Zr2AgAl in I4/mmm (on the lattice of Zr2ZnAl) was studied in r2SCAN, where its basal-plane resistivity scaling figure of merit (ρ$_{0λ}$) equals 9.551 10⁻¹⁶ Ω m².

Ba$_{2}$Cu$_{3}$ in R$\bar{3}$m, No. 166 was studied in PBEsol, where its basal-plane resistivity scaling figure of merit (ρ$_{0λ}$) equals 22.34 10⁻¹⁶ Ω m², its ρλ along the c-axis equals 19.48 10⁻¹⁶ Ω m², its Poisson's ratio (Voigt–Reuss–Hill average) equals 0.304, its polycrystalline longitudinal sound velocity equals 3.065 km s⁻¹, its transverse sound velocity v$_{t}$ of the polycrystalline aggregate equals 1.627 km s⁻¹ and its θ$_{D}$ from the mean sound velocity equals 180.3 K.